Simulation summary

crystal & case & theory & remark & harm. freq. [cm^-1] \\
\hline
α-cristobalite SiO2(101) with 4.9 single silanols per nm² & loss peak (mostly the O-H stretch of weakly hydrogen-bonded OH bonded to Si; the lower in wavenumber of 2 such) in the infrared difference spectrum (after less before, reacting groups only, field normal to the surface, 20 cm-1 line width) of the step O-HfCl3* + glycol → O-HfCl2(OCH2CH2OH)* + HCl (earlier: HfCl4 binds at O-H and loses Cl as HCl), 1.6 nm² cell & r²SCAN+rVV10 & such values missed their lab check in r2SCAN+rVV10; the product may have lower forms & 3706 \\